First-principles data

Compound & System & Functional & ²⁵Mg NQCC [MHz] & Spin density integrated over the atom's Voronoi cell [electrons] \\
\hline
MgO & B$_\text{Mg}$–B$_\text{Mg}$ pair, charge -1, spin 1/2, about C2v symmetry, nucleus: Mg with 6 O at 1.91 to 2.14 Å, 4.4 Å from the atom with the most spin, mean of 2 alike & r2SCAN on HSE06 geometries & -14.7 & 0.007 \\